Calculations on K₂As₄S₇ in C2/c with PET-OMAD-S (machine-learned potential) yield a modulus of rigidity (Hill average) of 10.34 GPa, a Young's modulus (Voigt–Reuss–Hill average) of 26.34 GPa, an isotropic Poisson ratio (VRH) of 0.274, a longitudinal sound speed in the polycrystalline material of 3.245 km s⁻¹, an aggregate shear-wave velocity VS of 1.810 km s⁻¹ and a ΘD (elastic) of 206.9 K.

With DFT-PBE, we obtain for cubic perovskite HfPbO₃ a modulus of rigidity (Hill average) of 87.45 GPa, a Young's modulus (Voigt–Reuss–Hill average) of 223.3 GPa, a C11 of 321.5 GPa, a C12 of 89.05 GPa and a C44 of 72.20 GPa.